Computed values

We ran r2SCAN+rVV10 on tricarbonyl(trimethylenemethane)ruthenium adsorbed on a full inhibitor layer of octylphosphonic acid (bound by OctPO3H2 → PC8H18O3* + ½ H2; 5.4 per nm²), less one molecule per cell, on bare copper(111) (simulation cell cross-section 1.48 nm²) (remark: not checked against measurements; the reference layer relaxed to a lower form) and found that its molecular adsorption energy (negative if bound) is -0.37 eV.
We ran optB88-vdW//r2SCAN+rVV10 on HfCl4 adsorbed on a full inhibitor layer of 1,2,4-triazole (bound by triazole + OH* → C2H2N3* + H2O; 4.2 per nm²), less one molecule per cell, on a-HfO2 with a surface OH coverage of 6.7 per nm² (simulation cell cross-section 1.19 nm²) (remark: not checked against measurements; one patch of a glass that a learned potential made; the adsorbed precursor has a lower state, perhaps behind a barrier) and found that its molecular adsorption energy (negative if bound) is -1.43 eV.